crystal	space group	case	observed	theory	WF [eV]
Pb2Bi2Te5	P-3m1, No. 164	(10-11) surface, top layer Te, then Te, Pb, Bi, Pb, Te and Te	-	r2SCAN+rVV10	5.00
Sc3ZnO	Pm-3m	(100) surface, ending in ScZn over Sc2O	-	r2SCAN	3.07
BiNiSe	P213, No. 198	(100) surface, top layer BiSe, then Ni	-	r2SCAN	4.43
LaCuNb2O7Br	P4/mmm, No. 123	(001) surface, top layer half a plane of CuBr, then O	-	r2SCAN	6.85
Sr3Al2Ge2	Immm, No. 71	(001) surface, top layer Sr, then Ge	-	r2SCAN	1.82
WMo2Al	Ama2, No. 40	(100) surface, top layer Mo, then WMoAl	-	r2SCAN	4.11
YCr4C4	I4/m, No. 87	(110) surface, top layer C, then Cr	-	r2SCAN	5.04
Mg8Pd2Zn	C2/m, No. 12	(100) surface, top layer Mg, then Zn	-	r2SCAN	3.69
orthorhombic CoSb2	-	(010) surface, top layer Sb, then Co	-	r2SCAN	4.77
BaZn5	Cmcm	(110) surface, ending in Ba over 2 Zn	-	r2SCAN	2.19
Ba4Ir3O10	Cmce, No. 64	(021) surface, top layer BaO, then Ba	-	r2SCAN	2.57
RuB2	Pmmn, No. 59	(010) surface, top layer B, then B	-	r2SCAN	4.69
W2As3	C2/m, No. 12	(20-1) surface, top layer As, then W	-	r2SCAN	4.18
Ti3Pd5	P4/mmm, No. 123	(001) surface, top layer Pd, then Ti	-	r2SCAN	4.81
ScCo3B2	P6/mmm, No. 191	(0001) surface, top layer 3 Co, then ScB2	-	r2SCAN	4.54
LaRhSn2	Cmcm, No. 63	(150) surface, top layer 2 Rh, then Sn	-	r2SCAN	3.87
ScVP	P4/nmm, No. 129	(100) surface, top layer ScVP, then ScVP	-	r2SCAN	3.79
B20 CoSi	-	(111) surface, top layer Co, then 3 Si	CoSi (P213): work function = 4.87 eV (polycrystal)	r2SCAN	4.74
Ag2AuSiS4	I-42m, No. 121	(110) surface, top layer half a plane of Ag, then S	-	r2SCAN	5.96
PtCuSn2	P-3m1	(10-11) surface, ending in Sn over Cu	-	r2SCAN	4.42
DyZn5	P6/mmm	(10-11) surface, ending in Zn over DyZn2	-	r2SCAN	4.20
HoPdGa	Pnma, No. 62	(100) surface, top layer half a plane of Ho, then Ho	-	r2SCAN	2.88
Lu3SnC	Pm-3m	(100) surface, ending in LuSn over Lu2C	-	r2SCAN	3.15
C15 Laves phase BaPd2	Fd-3m, No. 227	(111) surface, top layer Pd, then Ba	-	r2SCAN	2.40
GdCoSi3	I4mm, No. 107	(100) surface, top layer GdCoSi3, then GdCoSi3	-	r2SCAN	4.12
TaW2Mo	Immm	(101) surface, ending in W over Ta	-	r2SCAN	3.93
Hf2TiIr2In3	Amm2, No. 38	(010) surface, top layer half a plane of TiIn, then In	-	r2SCAN	4.30
Rh6Sn5B2	P-62m, No. 189	(0001) surface, top layer 3 Rh, then Sn3B	-	r2SCAN	4.19
Sr4Ir6O19	I23, No. 197	(110) surface, top layer O, then Sr2O3	-	r2SCAN	4.83
Sr2Mn3As2O2	I4/mmm, No. 139	(110) surface, top layer Mn (out of Mn2O2), then Sr2MnAs2	-	r2SCAN	3.59
maslovite (BiPtTe)	-	(100) surface, top layer BiTe, then 2 Pt	-	r2SCAN+rVV10	4.44
NpH2	Fm-3m, No. 225	(100) surface, top layer half a plane of H, then Np	-	r2SCAN	3.49